Computed values

compound	space group	system	method	electronic density of states near the Fermi level (within about 0.4 eV) [states/eV per atom]	spin polarization near the Fermi level [%]	total spin moment per cell [μB]	maximum spin magnetic moment on a single atom [μB]
TaCo8	I4/mmm	neutral Co vacancy defect (next to 11 Co and 1 Ta), 27-atom simulation cell	r2SCAN	0.867	-55.35	34.74	1.793